Calculations on the reaction O-H* + HfI4 → O-HfI3* + HI on amorphous Al2O3 with 7.2 OH per nm² (1.11 nm² cell, gas at 10 Pa) with transition-state theory on rev-vdW-DF2//r2SCAN+rVV10 (remark: this method missed its lab check on sticking probabilities; a higher saddle may lie on the way; a lower path may exist; one patch of a glass that a learned potential made; other bonds change too; the slab has a lower form) yield a log10(k_−1/s⁻¹) for the reverse step at 250 °C of 11.9 and a log10 of the reaction probability per impingement at T = 250 °C of 0.0.

With ωB97X-D3(BJ), we obtain for gaseous AlMe2(AsH3)⁻ (singlet, anion of: (arsine)dimethylaluminium) a Hirshfeld atomic charge of Al of -0.16 e, a Hirshfeld charge per methyl ligand of -0.38 e and a Hirshfeld charge on the arsine ligand of -0.09 e.

With HSE06 on r2SCAN+rVV10 geometries, we obtain for wurtzite Ga0.75Sc0.25N with La on 16.7% of the cation sites (stress-free, one quasi-random Ga28Sc12La8N48 cell, lowest unconstrained path found for polarization reversal in 48 formula units) (remark: not checked against measurements) a ferroelectric switching energy barrier of 30.5 meV per formula unit.

With transition-state theory on rev-vdW-DF2//r2SCAN+rVV10, we obtain for Si2Cl6 adsorbed on clean tungsten (110) surface (cell footprint 1.13 nm², gas pressure set to 10 Pa) (remark: this method missed its lab check on desorption; a lower, reacted state exists) a base-10 logarithm of the equilibrium fractional coverage of the intact adsorbate at 250 °C, without reactions of -7.5.